TiRuIrAl(1 1 0) slab [F-43m, cubic], 8.5 Å film by DFT-r2SCAN => work function 4.6 eV
Zr3IrN [Cmcm, orthorhombic], neutral Zr antisite on the Ir site (Zr_Ir), 30-atom cell, from the pure elements by DFT-HSE06 (remark: doubtful: it includes the strain energy of another functional's geometry) => defect formation enthalpy ΔHf 3.5 eV
KH2MnPO5 [Pmn21] by mTASK (remark: not the ground state) => net magnetization 0.5 Bohr magnetons per atom
AsSeCl, neutral Cl vacancy in a sheet, 36-atom cell by DFT-PBEsol => thickness between the outermost atoms 3.224 Å, mean outward NN displacement Δr around the defect -0.062 Å, greatest distance moved by any host atom 0.207 Å
NiBiAsO5 [P-1, triclinic], neutral Ni antisite on the As site (Ni_As), 32-atom cell by DFT-PBEsol => M_tot per cell 9 μB, maximum local spin moment 1.472 μB
SiS2 [P2_1/c, monoclinic], Bi on the Si site (Bi_Si), 1 in 12 by DFT (LDA) => M_tot per cell 0.999 μB, maximum local spin moment 0.294 μB
TaSn2(1 0 1) slab [I4/mcm, tetragonal], 10.8 Å film by MS-PBEl (remark: doubtful: it includes the strain energy of another functional's geometry) => surface energy σ 1.2 J/m^2
Nb2O5 [P-1], Ge substituting for Nb, 1 in 8 by PET-OMat-S (machine-learned potential) => ΔE_sub 5.6 eV
Nb2IrRh [P4/mmm, tetragonal], neutral H at an interstitial site (H_i), 32-atom cell by HSE03 => average DOS within approximately ±0.4 eV of the Fermi level 0.676 states/eV per atom
Cd3ZnS4 [Amm2, orthorhombic], neutral Zn self-interstitial (Zn_i), 32-atom cell by HISS => theoretical widest gap in the density of states around EF 1.361 eV, theoretical energy separation between the highest filled and lowest empty states 1.161 eV
Sc6In2O(1 1 1) slab [Fm-3m, cubic], 15.4 Å film by DFT-r2SCAN => average DOS within approximately ±0.2 eV of the Fermi level 1.208 states/eV per atom
Hg3Zn5S8 [Pm, monoclinic], neutral vacant Hg site (Vac_Hg) (site 3 of 3), 32-atom cell by BEEF-vdW (remark: doubtful: the moment doesn't fit the electron count, so bands are partly filled on this k-mesh) => M_tot per cell 1.116 μB, maximum local spin moment 0.184 μB
antifluorite Mg2Si, W on the Mg site (W_Mg), 1 in 32 by DSH (remark: doubtful: the moment doesn't fit the electron count, so bands are partly filled on this k-mesh) => theoretical energy separation between the highest filled and lowest empty states 0.000 eV, M_tot per cell 0.750 μB, maximum local spin moment 0.725 μB
CaB2S4 [Cc, monoclinic], neutral B antisite on the S site (B_S) (site 2 of 4), 42-atom cell by MVS => M_tot per cell 1 μB, maximum local spin moment 0.308 μB
Sr3MgO [Pm-3m, cubic], B on the O site (B_O), 1 in 8 by DFT-r2SCAN => cell parameter a 5.365 Å, mean distance between the dopant and its 6 nearest neighbours 2.808 Å, per-atom volume change ΔV/V0 3.447 %
ZrNiGa [P-62m, hexagonal] by MS-B86bl (remark: doubtful: it includes the strain energy of another functional's geometry) => enthalpy of formation -0.7 eV per atom
RhPd8 [I4/mmm, tetragonal] by MACE-MPA-0 (machine-learned potential) => enthalpy of formation 0.0 eV per atom
Y5Zn2Bi [I4/mcm], Zr substituting for Y (14-fold site), 1 in 20 by r2SCAN+SOC (remark: doubtful: it includes the strain energy of another functional's geometry) => ΔE_sub 0.8 eV
Ag4Sn2Se5 [C2/m, monoclinic], Ga on the Sn site (Ga_Sn), 1 in 6 by DFT-PBEsol => average DOS within approximately ±0.4 eV of the Fermi level 0.435 states/eV per atom
Sn5Se6 [C2/m] by DFT-r2SCAN => cell parameter a 7.190 Å, cell parameter along the b axis 12.41 Å, unit-cell edge length c 7.210 Å, conventional unit-cell parameter β 108.9 °
Ga8P3As5 [Cm, monoclinic], Se on the P site (Se_P) (site 3 of 3), 1 in 6 by SevenNet-l3i5 (machine-learned potential) => ΔE_sub -0.2 eV
Ti2CoGe [Pmc2_1, orthorhombic] by DFT-PBEsol => average DOS within approximately ±0.4 eV of the Fermi level 0.898 states/eV per atom
NiAuSnBi [P3m1, trigonal] by DFT-PBEsol => enthalpy of formation -0.1 eV per atom
La2Pd3ZnGe4 [P-4m2, tetragonal], neutral Zn self-interstitial (Zn_i), 30-atom cell, from the pure elements by DFT-HSE06 (remark: doubtful: it includes the strain energy of another functional's geometry) => defect formation enthalpy ΔHf 2.0 eV